Compound; Symmetry; Theory; Energy relative to the P3̄m1 ordering with 50% unlike pairs [meV atom⁻¹]
hexagonal ordered In₀.₅Sc₀.₅N; P6̄m2; RPA@r2SCAN; 24.00